First-principles data

Ir(CH₂CHCH₂)(CO)₃* → Ir(CO)₃* + CH₂CHCH₂* on CO-precovered Ir(111) (5.6 CO/nm²), 1.61 nm² cell / optB88-vdW//rev-vdW-DF2 (remark: the same calculation in rev-vdW-DF2 missed its lab check on clean surfaces' barriers; the barrier may be far too high, as the path may not begin at the reactant's lowest pose) / apparent activation energy relative to the gas-phase reactant: -2.03 eV / ΔEa,app (covered − clean), with gas-phase reference states: 1.12 eV
the reaction MoCl5* → MoCl4* + Cl* on Mo(321) precovered with 7.2 CO per nm², 1.11 nm² cell / r2SCAN+rVV10//rev-vdW-DF2 (remark: the same calculation in rev-vdW-DF2 missed its lab check on clean surfaces' barriers; the layer rearranges into a higher form than its reference, and a lower one may exist; any barrier to entering the layer is left out) / apparent activation energy relative to the gas-phase reactant: -4.48 eV